Calculated properties

We ran GGA-PBEsol on orthorhombic MoW5Al8 [#65] (remark: doubtful: the cell and its end members may not have kept one structure) and found that its enthalpy of mixing ΔH_mix from the I4/mmm end members W3Al4 and Mo3Al4 is -5.021 meV/atom.